Crystal & Symmetry & Functional & Result \\
\hline
Cr4BiRbO14 & No. 14 & r2SCAN+SOC & hole-band spin splitting 0.00 meV; k-linear spin-splitting coefficient of the valence band 0.00 eV Å; spin splitting ΔCB 0.00 meV; conduction-band spin-splitting coefficient α 0.00 eV Å \\
ScAg3Y2S6 & No. 12 & r2SCAN+SOC & hole-band spin splitting 0.00 meV; k-linear spin-splitting coefficient of the valence band 0.00 eV Å; spin splitting ΔCB 0.00 meV; conduction-band spin-splitting coefficient α 0.00 eV Å \\
In2AgLiS4 & No. 82 & r2SCAN+SOC & hole-band spin splitting 0.00 meV; spin splitting ΔCB 0.00 meV \\
GeSbCl & No. 10 & r2SCAN+SOC & hole-band spin splitting 0.00 meV; k-linear spin-splitting coefficient of the valence band 0.00 eV Å; spin splitting ΔCB 0.00 meV; conduction-band spin-splitting coefficient α 0.00 eV Å \\
MgSrRbBr5 & No. 15 & r2SCAN+SOC & hole-band spin splitting 0.00 meV; k-linear spin-splitting coefficient of the valence band 0.00 eV Å; spin splitting ΔCB 0.00 meV; conduction-band spin-splitting coefficient α 0.00 eV Å \\
AuYTe2 & No. 160 & r2SCAN+SOC & hole-band spin splitting 130 meV; spin splitting ΔCB 29 meV; conduction-band spin-splitting coefficient α 0.51 eV Å \\
MgBe2Br6 & C2/c & r2SCAN+SOC & hole-band spin splitting 0.00 meV; k-linear spin-splitting coefficient of the valence band 0.00 eV Å; spin splitting ΔCB 0.00 meV; conduction-band spin-splitting coefficient α 0.00 eV Å \\
CsK3Bi2O5 & Cm & r2SCAN+SOC & hole-band spin splitting 15 meV; k-linear spin-splitting coefficient of the valence band 0.11 eV Å; spin splitting ΔCB 190 meV \\
PdZn2F8 & No. 12 & r2SCAN+SOC & hole-band spin splitting 0.00 meV; k-linear spin-splitting coefficient of the valence band 0.00 eV Å; spin splitting ΔCB 0.00 meV; conduction-band spin-splitting coefficient α 0.00 eV Å \\
K2CaYbP2 & P-4m2 & r2SCAN+SOC & hole-band spin splitting 15 meV; spin splitting ΔCB 0.00 meV; conduction-band spin-splitting coefficient α 0.08 eV Å \\
YK3As2O6 & No. 164 & r2SCAN+SOC & hole-band spin splitting 0.00 meV; k-linear spin-splitting coefficient of the valence band 0.00 eV Å; spin splitting ΔCB 0.00 meV; conduction-band spin-splitting coefficient α 0.00 eV Å \\
BaV2O6 & P21/c & r2SCAN+SOC & hole-band spin splitting 0.00 meV; k-linear spin-splitting coefficient of the valence band 0.00 eV Å; spin splitting ΔCB 0.00 meV; conduction-band spin-splitting coefficient α 0.00 eV Å \\
AgSeS5 & No. 2 & r2SCAN+SOC & hole-band spin splitting 0.00 meV; k-linear spin-splitting coefficient of the valence band 0.00 eV Å; spin splitting ΔCB 0.00 meV; conduction-band spin-splitting coefficient α 0.00 eV Å \\
sodium hydrazinidoborane (NaBN2H6) & No. 14 & r2SCAN+SOC & hole-band spin splitting 0.00 meV; k-linear spin-splitting coefficient of the valence band 0.00 eV Å; spin splitting ΔCB 0.00 meV; conduction-band spin-splitting coefficient α 0.00 eV Å \\
Y2TeS2 & No. 164 & r2SCAN+SOC & hole-band spin splitting 0.00 meV; k-linear spin-splitting coefficient of the valence band 0.00 eV Å; spin splitting ΔCB 0.00 meV; conduction-band spin-splitting coefficient α 0.00 eV Å \\
ThNa2Br6 & No. 58 & r2SCAN+SOC & hole-band spin splitting 0.00 meV; k-linear spin-splitting coefficient of the valence band 0.00 eV Å; spin splitting ΔCB 0.00 meV; conduction-band spin-splitting coefficient α 0.00 eV Å \\